formula; symmetry; method; result
KNa5Be8O11; P-1; r2SCAN meta-GGA; "EFG Vzz (K) 3.09 ×10²¹ V/m²; asymmetry parameter η of the K EFG tensor 0.59; K quadrupolar coupling constant CQ (absolute value) 4.51 MHz; K NQR frequency ν_NQR (highest line) 2.38 MHz"
intermetallic Co2PdSn4; R-3m; r2SCAN meta-GGA; "EFG Vzz (Co) -2.84 ×10²¹ V/m²; asymmetry parameter η of the Co EFG tensor 0.03; Co quadrupolar coupling constant CQ (absolute value) 28.9 MHz; Co NQR frequency ν_NQR (highest line) 6.18 MHz; EFG Vzz (Pd) -11.1 ×10²¹ V/m²; asymmetry parameter η of the Pd EFG tensor 0.01"
LiTlGe2Cl6; C2/c; r²SCAN+rVV10; "EFG Vzz (Li) -0.079 ×10²¹ V/m²; asymmetry parameter η of the Li EFG tensor 0.11; Li quadrupolar coupling constant CQ (absolute value) 0.076 MHz; Li NQR frequency ν_NQR (highest line) 0.038 MHz; EFG Vzz (Tl) 8.81 ×10²¹ V/m²; asymmetry parameter η of the Tl EFG tensor 0.60"
CsAt2F; P4/mmm; r²SCAN+rVV10; "EFG Vzz (F) 7.19 ×10²¹ V/m²; asymmetry parameter η of the F EFG tensor 0.00"
NaCoZnH6; P312; r2SCAN meta-GGA; "EFG Vzz (Na) -0.53 ×10²¹ V/m²; asymmetry parameter η of the Na EFG tensor 0.00; Na quadrupolar coupling constant CQ (absolute value) 1.34 MHz; Na NQR frequency ν_NQR (highest line) 0.671 MHz; EFG Vzz (Co) 2.35 ×10²¹ V/m²; asymmetry parameter η of the Co EFG tensor 0.00"
copper oxide CuO; C2/m; r²SCAN+U; "EFG Vzz (O) -1.00 ×10²¹ V/m²; asymmetry parameter η of the O EFG tensor 0.76; O quadrupolar coupling constant CQ (absolute value) 0.618 MHz; O NQR frequency ν_NQR (highest line) 0.170 MHz"
intermetallic IrSn4; I4_1/acd; r2SCAN meta-GGA; "EFG Vzz (Sn) 12.5 ×10²¹ V/m²; asymmetry parameter η of the Sn EFG tensor 0.68"
sodium magnesium iron fluoride NaMgFeF6; P321; r²SCAN+U; "EFG Vzz (Na) -0.25 ×10²¹ V/m²; asymmetry parameter η of the Na EFG tensor 0.20; Na quadrupolar coupling constant CQ (absolute value) 0.618 MHz; Na NQR frequency ν_NQR (highest line) 0.311 MHz; EFG Vzz (Mg) -0.28 ×10²¹ V/m²; asymmetry parameter η of the Mg EFG tensor 0.12"
HgPSe2S; P-1; r²SCAN+rVV10; "EFG Vzz (P) -2.70 ×10²¹ V/m²; asymmetry parameter η of the P EFG tensor 0.31; EFG Vzz (S) 17.5 ×10²¹ V/m²; asymmetry parameter η of the S EFG tensor 0.27; S quadrupolar coupling constant CQ (absolute value) 29.3 MHz; S NQR frequency ν_NQR (highest line) 14.8 MHz"
barium copper arsenide BaCuAs2; Fmm2; r2SCAN meta-GGA; "EFG Vzz (Ba) -4.74 ×10²¹ V/m²; asymmetry parameter η of the Ba EFG tensor 0.20; Ba quadrupolar coupling constant CQ (absolute value) 27.0 MHz; Ba NQR frequency ν_NQR (highest line) 13.6 MHz; EFG Vzz (Cu) 0.87 ×10²¹ V/m²; asymmetry parameter η of the Cu EFG tensor 0.82"
Rb3Ca2H4F3; Immm; r2SCAN meta-GGA; "EFG Vzz (Ca) 1.17 ×10²¹ V/m²; asymmetry parameter η of the Ca EFG tensor 0.78; Ca quadrupolar coupling constant CQ (absolute value) 1.16 MHz; Ca NQR frequency ν_NQR (highest line) 0.232 MHz"
intermetallic Y3Rh2Sn4; C2/m; r2SCAN meta-GGA; "EFG Vzz (Rh) -4.33 ×10²¹ V/m²; asymmetry parameter η of the Rh EFG tensor 0.99"
calcium nickel silicide Ca2NiSi2; C2/m; r2SCAN meta-GGA; "EFG Vzz (Ni) 1.28 ×10²¹ V/m²; asymmetry parameter η of the Ni EFG tensor 0.06; Ni quadrupolar coupling constant CQ (absolute value) 5.01 MHz; Ni NQR frequency ν_NQR (highest line) 2.51 MHz"
intermetallic PtCd2Ga; P6_3/mmc; r2SCAN meta-GGA; "EFG Vzz (Cd) -3.84 ×10²¹ V/m²; asymmetry parameter η of the Cd EFG tensor 0.00; EFG Vzz (Ga) 14.5 ×10²¹ V/m²; asymmetry parameter η of the Ga EFG tensor 0.00; Ga quadrupolar coupling constant CQ (absolute value) 59.9 MHz; Ga NQR frequency ν_NQR (highest line) 30.0 MHz"
strontium bismuth nitride Sr9Bi3N2; P-3m1; r²SCAN+rVV10; "EFG Vzz (N) 0.11 ×10²¹ V/m²; asymmetry parameter η of the N EFG tensor 0.00; N quadrupolar coupling constant CQ (absolute value) 0.052 MHz; N NQR frequency ν_NQR (highest line) 0.039 MHz"
RhCu5Au4; P4/mmm; r2SCAN meta-GGA; "EFG Vzz (Rh) -3.45 ×10²¹ V/m²; asymmetry parameter η of the Rh EFG tensor 0.00"